Simulation summary

AgBeAlTe3 (silver beryllium aluminum telluride) in Cc, monoclinic was studied in r2SCAN+rVV10, where its crystallographic density Dx equals 5.31 g/cm3, its ΔE vs. competing phases equals 27 meV/atom and its crystal binding energy relative to isolated atoms equals 3.43 eV/atom.
MgCd2Se2S in Cmc2_1, orthorhombic was studied in r2SCAN+rVV10, where its crystallographic density Dx equals 4.61 g/cm3, its ΔE vs. competing phases equals 42 meV/atom and its crystal binding energy relative to isolated atoms equals 3.17 eV/atom.
the Ra-Sc-Os compound RaSc2Os in Cmcm, orthorhombic was studied in r2SCAN, where its crystallographic density Dx equals 6.11 g/cm3 and its crystal binding energy relative to isolated atoms equals 4.68 eV/atom.
Within r2SCAN+rVV10, K4AgBiSe (potassium silver bismuth selenide) in Imma, orthorhombic is found to have a crystallographic density Dx of 3.71 g/cm3, a ΔE vs. competing phases of 31 meV/atom and a crystal binding energy relative to isolated atoms of 2.48 eV/atom.
Within r2SCANh, Ca23InPaW7O48 in P1, triclinic is found to have a crystallographic density Dx of 5.32 g/cm3 and a ΔE vs. competing phases of 30 meV/atom.
Within PBEsol, Sc6B8NF in P3m1 is found to have a crystallographic density Dx of 3.82 g/cm3, a ΔE vs. competing phases of 27 meV/atom and a DOS at the Fermi level of 0.27 per eV per atom.
CaHf2ZrN4 in P2/m was studied in r2SCAN, where its crystallographic density Dx equals 9.23 g/cm3, its ΔE vs. competing phases equals 29 meV/atom, its crystal binding energy relative to isolated atoms equals 6.82 eV/atom and its DOS at the Fermi level equals 0.20 per eV per atom.
Li7TaO6 (lithium tantalum oxide) in R3, rhombohedral was studied in r2SCAN+rVV10, where its crystallographic density Dx equals 4.24 g/cm3, its ΔE vs. competing phases equals 38 meV/atom and its crystal binding energy relative to isolated atoms equals 5.01 eV/atom.
ZnBeSi2N4 in Pna2_1, orthorhombic was studied in r2SCAN, where its crystallographic density Dx equals 4.17 g/cm3 and its crystal binding energy relative to isolated atoms equals 5.37 eV/atom.
Within r2SCAN, CuSc7Zr8N16 in Cm is found to have a crystallographic density Dx of 5.92 g/cm3, a ΔE vs. competing phases of 35 meV/atom, a crystal binding energy relative to isolated atoms of 6.77 eV/atom and a DOS at the Fermi level of 0.17 per eV per atom.
Er6PtI10 (erbium platinum iodide) in P-1, triclinic was studied in r2SCAN+rVV10, where its crystallographic density Dx equals 6.68 g/cm3 and its ΔE vs. competing phases equals -18 meV/atom.
Within r2SCAN, CaHfO3 (calcium hafnium oxide) in P4_2mc, tetragonal is found to have a crystallographic density Dx of 6.89 g/cm3, a ΔE vs. competing phases of 26 meV/atom and a crystal binding energy relative to isolated atoms of 7.02 eV/atom.